| Compound | Symmetry | Case | Method | Remark | Result |
|---|---|---|---|---|---|
| rhombohedral Al5P3Sb2 | #160 | -4.5% biaxial strain parallel to (10-10) | HSE06 | - | atomic volume 22 Å3/atom |
| orthorhombic Cs2V2Br5Cl | #38 | - | r²SCAN+rVV10 | not the ground state | maximum atom-resolved spin moment 2.612 Bohr magnetons |